DFT results

Al(CH3CH(CH2)CH3)2(iPr-amd) adsorbed on Al-terminated Ni2Al3(10-11), iPr-amd: N,N'-diisopropylacetamidinate | rev-vdW-DF2 (remark: some starts fell apart, so it may be short-lived) | ZPE change on adsorption: -0.02 eV | net QTAIM charge on the adsorbate: -1.78 e | Δφ on adsorption at 1.93 nm² per adsorbate: -0.39 eV | top harmonic vibrational frequency of the adsorbed species: 3030 cm⁻¹